First-principles data

Na3Li3V2F12 (R-3c) by r2SCAN+U => shear modulus 24.2 GPa, Young's modulus 62.1 GPa, Poisson ratio 0.28, density 2.98 g/cm³, hydrostatic bulk modulus 47.9 GPa, universal anisotropy index 0.00; vs observed: Na3Li3V2F12 (garnet, Ia-3d): density = 2.93 g/cm³ (powder, experimental density, not X-ray)